When the Zr2Sb2S7(010) surface [Imm2] (terminated by S over Sb and 2 S) is calculated with r2SCAN+rVV10, the surface energy is 0.27 J m⁻².